v2-sregTM run on Mo2VWSe8 (Cm) finished: computed band gap = 0.00 eV
HSE03 run on AlBa2LiS4 (P2_1/m), (100) face, d_slab = 13.7 Å finished: ionization energy = 5.72 eV
rVV10 run on ZrIn2Se3 (P2_1/m), Sb replacing Se (3-fold site), on 1 of 12 sublattice sites finished: substitution energy = 1.91 eV
HSE06 run on CaHfS3 (Pnma) finished: computed widest gap near the Fermi level = 2.335 eV, computed gap between filled and empty levels = 2.335 eV
PBEsol run on PdScMg2 (F-43m) finished: lowest optical phonon at the zone centre (negative if imaginary) = 104.0 cm⁻¹
HSE06 run on ZnAg2SiSe2Te2 (Fmm2) finished: formation energy = -0.35 eV per atom
mBEEF run on TiZr5N6 (C2/m) finished: density of states within about 0.4 eV of the Fermi level = 0.379 states/eV per atom
vdW-DF2 run on CrSrF6 (R-3m), (11-20) face, d_slab = 7.1 Å finished: magnetic moment = 0.25 μB per atom
LDA run on Al2MgGeN4 (I-42m), (100) face, d_slab = 9.0 Å (remark: doubtful: it includes the strain energy of another functional's geometry) finished: surface energy = 3.81 J/m²
HSE06 run on InTlSe (C2/m), (100) face, d_slab = 10.8 Å finished: ionization energy = 3.74 eV
vdW-DF2 run on Ba2VSe4 (P21/m) (remark: doubtful: it includes the strain energy of another functional's geometry) finished: formation energy = -1.57 eV per atom
r²SCAN run on Zn6ScY (P4/mmm), Li replacing Zn (next to 2 Sc, 2 Y and 10 Zn), on 1 of 24 sublattice sites finished: density of states within about 0.4 eV of the Fermi level = 0.271 states/eV per atom
N12 run on BaIrIn2 (R3m), Sn substituting for In (site 2 of 2), 1 in 16 finished: density of states within about 0.4 eV of the Fermi level = 0.570 states/eV per atom
HSE06 run on Al4Ni2PtCo (P4mm), (110) face, d_slab = 8.1 Å finished: density of states within about 0.2 eV of the Fermi level = 0.287 states/eV per atom, spin polarisation near the Fermi level = 12.23 %, largest spin moment on one atom = 1.617 μB
TASK run on AsP (P2_1/m), Pb replacing As, on 1 of 16 sublattice sites finished: density of states within about 0.4 eV of the Fermi level = 0.092 states/eV per atom
PBEsol run on ordered Cs0.5Rb0.5KPtTe2 (C2) (remark: doubtful) finished: mean electronic relative permittivity = 7.178, long-wavelength refractive index (mean over directions) = 2.679